FeCo2Ni (Pmm2) / RPBE / magnetic moment 1.66 μB per atom
NiSeO3 (Pnma) / PBE+U / magnetic moment 0.00 μB per atom